According to AMSET without the carriers' screening of phonons (r2SCAN's bands fitted to HSE06's, with spin-orbit coupling), Mg3SbN [Pm-3m] has a p-type carrier mobility at 900 K computed with AMSET of 20 cm² V⁻¹ s⁻¹, a maximum p-type power factor at 900 K from AMSET of 12.7 μW/(cm K²), a Seebeck coefficient calculated with AMSET at 900 K and a hole concentration of 10¹⁹ cm⁻³ of 381 μV/K, a p-type zT_max at 900 K for an assumed κ_lat of 0.67, an AMSET hole mobility along the second-best axis at 900 K of 20 cm² V⁻¹ s⁻¹ and a polar optical phonon scattering rate of holes in the pure crystal at 900 K of 187.4 per ps.